First-principles data

Within r²SCAN+rVV10, Pm-3m SrTl(110) on Pnma NaMgF3(010) is found to have a minimum distance across the interface d_min of 2.44 angstrom and an interface dipole Δ of 0.790 eV.
Within r²SCAN+rVV10, a film of ScAl3(110) [Pm-3m] on BaSiF6(11-20) [R-3m] is found to have a minimum distance across the interface d_min of 2.27 angstrom and an interface dipole Δ of 0.630 eV.
Within r²SCAN+rVV10, Fm-3m Ni(111) on P63/mmc Cr2AlC(0001) is found to have a minimum distance across the interface d_min of 2.30 angstrom.
Within r²SCAN+rVV10, P63/mmc Mg(0001) on C2/m Lu2Si2O7(110) is found to have a minimum distance across the interface d_min of 2.06 angstrom and an interface dipole Δ of 0.965 eV.
a film of Bi2Te3(0001) [R-3m] on BN(111)B [F-43m] was studied in r²SCAN+rVV10, where its minimum distance across the interface d_min equals 2.13 angstrom and its interface dipole Δ equals -1.03 eV.
Within r²SCAN+rVV10, a film of Al(110) [Fm-3m] on La2O2Te(103) [I4/mmm] is found to have a minimum distance across the interface d_min of 1.84 angstrom and an interface dipole Δ of 1.60 eV.
Within r²SCAN+rVV10, I4/mcm Pt3Ge(112) on P-4m2 Ga2AsP(100) [zincblende (110)] is found to have a minimum distance across the interface d_min of 2.27 angstrom and an interface dipole Δ of 0.0534 eV.
Within r²SCAN+rVV10, a film of Zr(0001) [P63/mmc] on BN(111)B [F-43m], lattice match 2 is found to have a minimum distance across the interface d_min of 2.24 angstrom and an interface dipole Δ of -0.00167 eV.
a film of Pd(111) [Fm-3m] on GdVO4(100) [I41/amd] was studied in r²SCAN+rVV10, where its minimum distance across the interface d_min equals 2.04 angstrom and its interface dipole Δ equals 0.386 eV.
R-3m SrSn2As2(0001) on Pnma YScO3(110) was studied in r²SCAN+rVV10, where its minimum distance across the interface d_min equals 2.13 angstrom and its interface dipole Δ equals 1.44 eV.
a film of ScAl3(110) [Pm-3m] on Ca3PN(110) [Pm-3m] was studied in r²SCAN+rVV10, where its minimum distance across the interface d_min equals 1.84 angstrom and its interface dipole Δ equals 3.00 eV.
a film of TaO2(100) [P42/mnm] on Ga2O3(0001) [R-3c] was studied in r²SCAN+rVV10, where its minimum distance across the interface d_min equals 1.95 angstrom and its interface dipole Δ equals 0.880 eV.
a film of WSi2(001) [I4/mmm] on Ca3AsN(001) [Pnma], lattice match 4 was studied in r²SCAN+rVV10, where its minimum distance across the interface d_min equals 1.69 angstrom and its interface dipole Δ equals 2.79 eV.
Within r²SCAN+rVV10, a film of LaTe(100) [Fm-3m] on La4O4Se3(110) [Amm2] is found to have a minimum distance across the interface d_min of 2.15 angstrom and an interface dipole Δ of -0.664 eV.
Within r²SCAN+rVV10, a film of K2S(110) [Fm-3m] on Cu2ZnSnS4(001) [I-4], lattice match 2 is found to have a minimum distance across the interface d_min of 2.24 angstrom and an interface dipole Δ of -1.62 eV.
Within r²SCAN+rVV10, a film of Sb2S3(101) [Pnma] on Si(100) [Fd-3m], lattice match 4 is found to have a minimum distance across the interface d_min of 2.11 angstrom and an interface dipole Δ of 0.164 eV.